Computed values

When Ag8BiTe6 [R-3, no. 148] is calculated with r2SCAN+rVV10, the formation energy per atom is -0.07 eV per atom.